Calculated properties

spinel nickel germanate, H_O defect, 1 in 16 by WC => net spin moment of the cell 15 μB, largest spin moment on one atom 1.572 μB
L12 VPd3, Rh_V defect, 1 in 8 by SOGGA (remark: doubtful) => net spin moment of the cell 7.556 μB
NbCoTe2 (#156), Nb_Te⁰ defect (4-fold site), 36-atom cell by r2SCAN+rVV10 => net spin moment of the cell 5 μB, largest spin moment on one atom 2.258 μB
ordered In0.4Al0.6P0.2As0.8 (#160), V_Al⁰ defect (next to 3 As and 1 P), 40-atom cell by GGA-PBEsol (remark: doubtful) => net spin moment of the cell 1.073 μB
SrMnF5 (C2/c), Cd substituting for Mn, 1 in 4 by AK13 (remark: not the ground state) => net spin moment of the cell 11 μB, largest spin moment on one atom 3.560 μB
Sr2CuP2O8 (C2/m), neutral P vacancy, 26-atom cell by r2SCAN meta-GGA (remark: not the ground state) => net spin moment of the cell 3 μB, largest spin moment on one atom 0.918 μB
CsCdN3O6 (R3), S substituting for N, 16.7% S by DFT-LDA => net spin moment of the cell 1 μB, largest spin moment on one atom 0.251 μB
diamond cubic silicon (#227), Co_Si defect, 1 in 32 by PBEsol+SOC => net spin moment of the cell 1 μB, largest spin moment on one atom 0.512 μB, largest orbital moment on one atom, in size 0.031 μB
CaSnO3 (R-3), Ga substituting for Sn, 12.5% Ga by revTPSS => net spin moment of the cell 1 μB, largest spin moment on one atom 0.099 μB
SrCrF4 (#140), Cr_Sr⁰ defect, 24-atom cell by r2SCAN meta-GGA => net spin moment of the cell 20 μB, largest spin moment on one atom 3.430 μB
pyrochlore lutetium stannate, Dy_Lu defect, 1 in 8 by r2SCAN meta-GGA => net spin moment of the cell 5 μB, largest spin moment on one atom 4.835 μB
elpasolite-type K2LiFeF6, Br_F defect, 1 in 24 by r2SCAN+rVV10 => net spin moment of the cell 20 μB, largest spin moment on one atom 4.158 μB
La3AgSnS7 (#173), P_S defect (site 2 of 3), 1 in 14 by r2SCAN meta-GGA => net spin moment of the cell 1 μB, largest spin moment on one atom 0.445 μB
Mg2In3GaO8 (R-3m), Pb substituting for In, 1 in 12 by r2SCAN meta-GGA => net spin moment of the cell 0.926 μB, largest spin moment on one atom 0.174 μB
CsKSiH6 (#216), Sb_Si defect, 1 in 8 by HSE06 hybrid DFT (remark: doubtful) => net spin moment of the cell 1 μB
ordered In0.5Ga0.5Se (#187), V_In⁰ defect (next to 1 In and 3 Se), 48-atom cell by r2SCAN+rVV10 (remark: doubtful) => net spin moment of the cell 0.333 μB, largest spin moment on one atom 0.023 μB